Computed values

Compound, Symmetry, Case, Method, Result
zinc silicon nitride, "P3m1, no. 156", +1% biaxial strain in the (11-20) plane, PET-MAD-S 1.6 (machine-learned potential), strain energy per atom 2.580 meV per atom; mean in-plane stress (negative in compression) 3.851 GPa
PtSnS4, "C2/m, no. 12", -, HSE, calculated Eg (direct) 2.226 eV